DFT results

β-Si<sub>3</sub>N<sub>4</sub>(0001) (6.0 NH<sub>2</sub>/nm², 6.0 NH/nm²), surface N atom (bonded to H and Si, and to B of the adsorbate; donating an H bond to N; level with the adsorbate-free surface's top heavy atom) beside the adsorbed product of the step N-H* + BCl3 → N-BCl2* + HCl, coverage 0.67 per nm² | r2SCAN on r2SCAN+rVV10 geometries (remark: the product may have lower forms) | Q<sub>Bader</sub> of N (ground state) -2.00 e | q<sub>Bader</sub>(N) with the core hole (hole charge included) -1.60 e